ZnNbF6 in P-1 by r2SCAN => electron occupation of the 3d subshell per zinc atom 9.9, centroid of the occupied Zn 3d PDOS (E_VBM = 0) -6.78 eV, electron occupation of the 4d subshell per niobium atom 2.5, centroid of the occupied Nb 4d PDOS (E_VBM = 0) -5.65 eV, electron occupation of the 2p subshell per fluorine atom 5.6, centroid of the occupied F 2p PDOS (E_VBM = 0) -6.78 eV
Mg2Pd5GaSi2 in P4/mbm by r2SCAN => electron occupation of the 3p subshell per silicon atom 3.0, centre of gravity of the occupied Si 3p states with respect to the Fermi energy -4.50 eV
Zr4BiSbP2 in P-6m2 by r2SCAN => electron occupation of the 4d subshell per zirconium atom 3.2, centre of gravity of the occupied Zr 4d states with respect to the Fermi energy -2.62 eV, electron occupation of the 6s subshell per bismuth atom 1.6, centre of gravity of the occupied Bi 6s states with respect to the Fermi energy -11.12 eV, electron occupation of the 6p subshell per bismuth atom 3.6, centre of gravity of the occupied Bi 6p states with respect to the Fermi energy -2.71 eV
SrRhPdSb2 in P4/nmm by r2SCAN => electron occupation of the 5p subshell per antimony atom 3.6, centre of gravity of the occupied Sb 5p states with respect to the Fermi energy -3.41 eV
NaBa3Nd3Si6O20 in Ama2 by r2SCAN => electron occupation of the 2p subshell per oxygen atom 5.1, centroid of the occupied O 2p PDOS (E_VBM = 0) -2.02 eV
Sc2MnFe2 in Pmmn by r2SCAN => electron occupation of the 3d subshell per scandium atom 1.9, centre of gravity of the occupied Sc 3d states with respect to the Fermi energy -1.67 eV, electron occupation of the 3d subshell per manganese atom 5.7, centre of gravity of the occupied Mn 3d states with respect to the Fermi energy -2.72 eV, electron occupation of the 3d subshell per iron atom 6.8, centre of gravity of the occupied Fe 3d states with respect to the Fermi energy -2.24 eV
Li2PaIrO6 in R-3 by r2SCAN => electron occupation of the 6d subshell per protactinium atom 1.6, centroid of the occupied Pa 6d PDOS (E_VBM = 0) -4.55 eV, electron occupation of the 5f subshell per protactinium atom 1.5, centroid of the occupied Pa 5f PDOS (E_VBM = 0) -3.03 eV, electron occupation of the 5d subshell per iridium atom 6.3, centroid of the occupied Ir 5d PDOS (E_VBM = 0) -4.54 eV
Mg2PdSn2 in C2/m by r2SCAN => electron occupation of the 4d subshell per palladium atom 9.5, centre of gravity of the occupied Pd 4d states with respect to the Fermi energy -3.58 eV, electron occupation of the 5s subshell per tin atom 1.6, centre of gravity of the occupied Sn 5s states with respect to the Fermi energy -7.47 eV, electron occupation of the 5p subshell per tin atom 3.3, centre of gravity of the occupied Sn 5p states with respect to the Fermi energy -2.85 eV
ErIr2Si2 in I4/mmm by r2SCAN => electron occupation of the 5d subshell per erbium atom 2.2, centre of gravity of the occupied Er 5d states with respect to the Fermi energy -3.40 eV, electron occupation of the 5d subshell per iridium atom 8.1, centre of gravity of the occupied Ir 5d states with respect to the Fermi energy -3.91 eV, electron occupation of the 3p subshell per silicon atom 2.9, centre of gravity of the occupied Si 3p states with respect to the Fermi energy -4.79 eV
LaY2Cu4Ge4 in Immm by r2SCAN => electron occupation of the 5d subshell per lanthanum atom 2.4, centre of gravity of the occupied La 5d states with respect to the Fermi energy -2.58 eV, electron occupation of the 4f subshell per lanthanum atom 0.2, centre of gravity of the occupied La 4f states with respect to the Fermi energy -1.86 eV, electron occupation of the 4d subshell per yttrium atom 2.2, centre of gravity of the occupied Y 4d states with respect to the Fermi energy -2.68 eV
SrIn2S4 in Cmcm by r2SCAN => electron occupation of the 5s subshell per indium atom 0.9, centroid of the occupied In 5s PDOS (E_VBM = 0) -5.69 eV, electron occupation of the 5p subshell per indium atom 1.5, electron occupation of the 3p subshell per sulfur atom 4.9, centroid of the occupied S 3p PDOS (E_VBM = 0) -1.73 eV
LaW8O24 in I4/mmm by r2SCAN+U => electron occupation of the 2p subshell per oxygen atom 4.8, centre of gravity of the occupied O 2p states with respect to the Fermi energy -4.97 eV
InMo2O7F in P2/c by r2SCAN => electron occupation of the 5s subshell per indium atom 0.4, centroid of the occupied In 5s PDOS (E_VBM = 0) -5.59 eV, electron occupation of the 5p subshell per indium atom 0.6, centroid of the occupied In 5p PDOS (E_VBM = 0) -3.98 eV, electron occupation of the 4d subshell per molybdenum atom 3.3, centroid of the occupied Mo 4d PDOS (E_VBM = 0) -3.89 eV
Mn2Al3Si in Fd-3m by r2SCAN => electron occupation of the 3d subshell per manganese atom 6.0, centre of gravity of the occupied Mn 3d states with respect to the Fermi energy -2.39 eV, electron occupation of the 3p subshell per aluminum atom 2.2, centre of gravity of the occupied Al 3p states with respect to the Fermi energy -4.39 eV, electron occupation of the 3p subshell per silicon atom 2.9, centre of gravity of the occupied Si 3p states with respect to the Fermi energy -4.83 eV
LaAc3Cr4O12 in Pm by r2SCAN+U => electron occupation of the 6d subshell per actinium atom 1.1, centroid of the occupied Ac 6d PDOS (E_VBM = 0) -3.54 eV, electron occupation of the 5f subshell per actinium atom 0.4, centroid of the occupied Ac 5f PDOS (E_VBM = 0) -3.09 eV, electron occupation of the 2p subshell per oxygen atom 4.9, centroid of the occupied O 2p PDOS (E_VBM = 0) -3.11 eV
HfTiTe3 in P21/m by r2SCAN+rVV10 => electron occupation of the 5d subshell per hafnium atom 3.1, electron occupation of the 3d subshell per titanium atom 2.9, centre of gravity of the occupied Ti 3d states with respect to the Fermi energy -2.01 eV, electron occupation of the 5s subshell per tellurium atom 1.8, centre of gravity of the occupied Te 5s states with respect to the Fermi energy -11.86 eV, electron occupation of the 5p subshell per tellurium atom 4.4